Simulation summary

Compound & Symmetry & Case & Method & Remark & Result \\
\hline
GaAlAs2 & P3m1 & at 2 GPa & HSE06 & - & computed bandgap 1.72 eV \\
WC-type NbN & - & - & PBEsol+SOC & - & mean density of states in a window of roughly ±0.2 eV centred on E$_{F}$ 0.125 states/eV per atom \\
W$_{3}$V & Fm$\bar{3}$m, no. 225 & - & r²SCAN & doubtful: it includes the strain energy of another functional's geometry & alloy formation energy referenced to the Im$\bar{3}$m phases of vanadium and tungsten -89.08 meV per atom \\
Sc2Co & I4/mcm & - & PBEsol & - & mean density of states in a window of roughly ±0.2 eV centred on E$_{F}$ 1.223 states/eV per atom; direction-averaged Drude plasma frequency 3.117 eV; unscreened plasma energy in the basal plane 3.377 eV; free-carrier plasma energy in the c direction 2.520 eV; bulk resistivity × MFP, directional mean 13.11 10⁻¹⁶ Ω m²; basal-plane ρλ 11.17 10⁻¹⁶ Ω m² \\